Simulation summary

Formula & System & Functional & Remark & Indium-115 quadrupolar coupling C_Q [MHz] \\
\hline
amorphous InGaZnO4 of low density (5.24 g/cm³) & In atom (bonded to 5 O; 3.56 Å from the defect) at an O vacancy holding one H (charge -1; as H on metal; the missing O was bonded to 2 In and 1 Zn; nearest metals In at 1.6 Å, In at 1.8 Å, Zn at 2.2 Å, Zn at 2.6 Å and In at 3.4 Å) & HSE06 on r2SCAN geometries & such values missed their lab check, which had only other elements; a learned potential made the glass; metals trap two of the electrons, and in HSE06 such forms are almost never as stable as charge +1 & -420 \\